## In2SnSe (Amm2)
DFT (r2SCAN) results
ΔE_f: -0.25 eV atom⁻¹

## SrSn2Te3 (P-3m1)
DFT (r2SCAN) results
ΔE_f: -0.81 eV atom⁻¹

## tetragonal SrAgTeBr (P4/nmm, #129)
DFT (r2SCAN) results
ΔE_f: -1.43 eV atom⁻¹

## hexagonal Sc3CoAl (P63/mmc, #194)
DFT (r2SCAN) results
ΔE_f: -0.23 eV atom⁻¹

## MgTiAg4 (Cmmm)
DFT-PBEsol results
ΔE_f: -0.10 eV atom⁻¹

## orthorhombic AuCuS (Cmcm, #63)
MACE-MPA-0 (machine-learned potential) results
ΔE_f: -0.09 eV atom⁻¹

## cubic TaGe (F-43m, #216)
revTPSS results
remark: doubtful: it includes the strain energy of another functional's geometry
ΔE_f: 1.14 eV atom⁻¹

## tetragonal Ca2AlGaN2 (P4mm, #99)
DFT (LDA) results
ΔE_f: -0.98 eV atom⁻¹

## triclinic Ca2MgTl4Al2 (P-1, #2), P-1 ordered phase, 33% dissimilar pairs
BEEF-vdW results
remark: doubtful: it includes the strain energy of another functional's geometry
ΔE_f: -0.01 eV atom⁻¹

## rhombohedral Mo2SnC (R3m, #160)
RPA@r2SCAN results
ΔE_f: 0.01 eV atom⁻¹

## monoclinic CoPS3 (C2/m, #12)
DFT (LDA) results
remark: doubtful: it includes the strain energy of another functional's geometry
ΔE_f: -0.40 eV atom⁻¹

## orthorhombic NbPt (Pnma, #62)
DFT-PBEsol results
ΔE_f: -0.57 eV atom⁻¹

## orthorhombic Sr2ZrPbO6 (Pmna, #53)
TM results
ΔE_f: -2.64 eV atom⁻¹

## monoclinic CuHg2GaSe3S (Cm, #8), Cm ordered phase, 50% dissimilar pairs
MACE-MPA-0 (machine-learned potential) results
ΔE_f: -0.34 eV atom⁻¹

## triclinic Ag2HgGeSe2Te2 (P1, #1)
PET-OMAD-S (machine-learned potential) results
ΔE_f: -0.06 eV atom⁻¹

## tetragonal Ag2InGaS4 (I-42m, #121)
hybrid DFT (HSE06) results
ΔE_f: -0.57 eV atom⁻¹

## monoclinic SbAsTe3 (C2/m, #12)
DFT (LDA) results
ΔE_f: -0.05 eV atom⁻¹

## hexagonal Ni3GeS2 (P63/mmc, #194)
BEEF-vdW results
ΔE_f: -0.18 eV atom⁻¹

## rhombohedral Mn4Be3S6Se (R3m, #160)
DFT-PBEsol results
ΔE_f: -0.59 eV atom⁻¹

## hexagonal CdWN2 (P63/mmc, #194)
RPA@r2SCAN results
ΔE_f: -0.09 eV atom⁻¹

## LaPd6Pb (P4/mmm)
DFT (r2SCAN) results
ΔE_f: -0.56 eV atom⁻¹

## monoclinic BaTi2O5 (C2/m, #12)
DFT-PBEsol results
ΔE_f: -3.23 eV atom⁻¹

## LaYIn2O6 (P4/mmm)
WC results
remark: doubtful: it includes the strain energy of another functional's geometry
ΔE_f: -2.13 eV atom⁻¹

## TaFe2Al (P4/mmm)
hybrid DFT (HSE06) results
ΔE_f: 0.09 eV atom⁻¹

## La4GeP2Se (P-1)
PET-OMat-S (machine-learned potential) results
ΔE_f: -1.52 eV atom⁻¹

## tetragonal AuPdSn4 (I-4m2, #119)
BEEF-vdW results
ΔE_f: -0.11 eV atom⁻¹

## Mn2IrO4 (Imma), Imma order with 46% unlike pairs
hybrid DFT (HSE06) results
remark: not the ground state; doubtful: it includes the strain energy of another functional's geometry
ΔE_f: -1.30 eV atom⁻¹

## monoclinic La2Mn2Al2C (C2/m, #12)
MACE-MPA-0 (machine-learned potential) results
ΔE_f: -0.27 eV atom⁻¹

## tetragonal Ti3VCo4 (P4/mmm, #123)
DFT-PBEsol results
ΔE_f: -0.32 eV atom⁻¹

## cubic CuIn3 (Pm-3m, #221)
DFT (r2SCAN) results
ΔE_f: 0.18 eV atom⁻¹

## PbSi7C2 (Cm)
PET-OMat-S (machine-learned potential) results
ΔE_f: 0.35 eV atom⁻¹

## Cu4MnTe4 (I-42m)
DFT (r2SCAN) results
ΔE_f: -0.19 eV atom⁻¹